Calculated properties

Calculations on magnesium beryllium arsenide (Mg5Be7As8) (#11) with r²SCAN+rVV10 yield a calculated E_gap of 1.03 eV. Calculations on copper indium aluminum telluride (CuInAlTe4) (#1) with r²SCAN+rVV10 yield a calculated E_gap of 0.72 eV. With HSE, we obtain for NaBrO3 (#161) a calculated E_gap of 5.49 eV. Measurements on NaBrO3 (P213) find an optical gap of 4.85 eV (single crystal, fundamental absorption, indirect transitions, optical absorption). Calculations on alpha-B2O3 with r²SCAN0 yield a calculated E_gap of 9.90 eV. Experimentally, B2O3 (P3121) has a band gap of 9.0 eV (α, hexagonal). With r²SCAN, we obtain for barium indium tin nitride (Ba2In2SnN4) (#11) a calculated E_gap of 0.00 eV. With r²SCAN+rVV10, we obtain for Fe4SnSe3S2 (P21/m) a calculated E_gap of 0.00 eV. With r²SCAN, we obtain for Si3B4 (#6) a calculated E_gap of 0.60 eV. Calculations on zinc rhodium tin oxide (ZnRh2SnO6) (#8) with r²SCAN+rVV10 yield a calculated E_gap of 0.00 eV. With r²SCAN+rVV10, we obtain for RuIr2O7 (P42/mmc) a calculated E_gap of 0.00 eV. Calculations on lithium bismuth mercury sulfide (LiBiHg4S3) (#215) with r²SCAN+rVV10 yield a calculated E_gap of 0.00 eV. Calculations on Ga2BaGeTe5 (#5) with r²SCAN yield a calculated E_gap of 0.00 eV. Calculations on CaSeO4 (#74) with DD-r²SCANH with spin-orbit coupling yield a calculated E_gap of 7.79 eV. Calculations on the Ta-V compound Ta3V (#223) with r²SCAN yield a calculated E_gap of 0.00 eV. With r²SCAN+rVV10, we obtain for magnesium zirconium telluride (MgZrTe3) (#194) (remark: without spin-orbit coupling) a calculated E_gap of 0.10 eV. With DD-r²SCANH, we obtain for calcium carbide (CaC2) (#2) a calculated E_gap of 1.40 eV. With HSE, we obtain for SnFe2AgC2O4F12 (#12) a calculated E_gap of 3.15 eV. With r²SCAN, we obtain for ScTa3N6 (Cm) a calculated E_gap of 2.06 eV. Calculations on Rb3AsTeSeS2 (#62) with HSE yield a calculated E_gap of 2.53 eV. Calculations on potassium copper telluride (K3Cu4Te4) (#194) with HSE06+D3 yield a calculated E_gap of 0.00 eV. With r²SCAN+U, we obtain for magnesium vanadium oxide (Mg5V3O8) (#38) a calculated E_gap of 2.28 eV. With r²SCAN+U+rVV10, we obtain for cobalt hafnium tin oxide (Co2HfSnO6) (#164) a calculated E_gap of 0.00 eV. Calculations on Y2Cr2S5 (P21) with r²SCAN+rVV10 yield a calculated E_gap of 0.15 eV. With r²SCAN+rVV10, we obtain for TaOsMg2K4O6F6 (#156) a calculated E_gap of 0.55 eV. With r²SCAN, we obtain for the Cr-Co-Ga compound Cr4Co7Ga3 (#166) a calculated E_gap of 0.00 eV. With HSE, we obtain for Na2Si2O5·10H2O (#5) a calculated E_gap of 6.44 eV. With r²SCAN, we obtain for Sr2FeAuS4 (P42/mmc) a calculated E_gap of 0.84 eV. With GW (G0W0@r²SCAN), we obtain for BN (#186) a calculated E_gap of 7.79 eV. In experiments on BN (hexagonal, P63/mmc), the band gap is 5.9 eV. With r²SCAN, we obtain for nickel gallium zirconium nitride (NiGa2ZrN4) (#47) a calculated E_gap of 0.00 eV. With HSE, we obtain for BiOI (#156) a calculated E_gap of 2.12 eV. When BiOI (P4/nmm) is measured, the band gap is 1.89 eV (298 K, indirect, optical absorption). Calculations on CaAl2Te4 (P4/nbm) with HSE yield a calculated E_gap of 1.99 eV. With HSE, we obtain for bismuth cadmium bromide (BiCd3Br3) (#6) a calculated E_gap of 1.24 eV. Calculations on orthorhombic BaSiO3 with HSE yield a calculated E_gap of 6.38 eV.